{"compound": "hcp-Ru asymmetric 70° (10 -6 -4 1)/(8 -6 -2 -9) grain boundary with H impurities", "system": "lowest-energy configuration found, 7.94 solute atoms/nm²", "method": "GGA-PBEsol", "remark": "not checked against measurements; the solute changed the boundary's structure; a lower structure may exist", "mean solute segregation energy relative to the most stable bulk Ru site (negative for binding) [eV]": -0.34}